Computed values

formula  space group  case  functional  remark  surface energy [J/m2]
YHOS(010) surface  #11  9.7 Å film  optB86b-vdW  doubtful: it includes the strain energy of another functional's geometry  0.93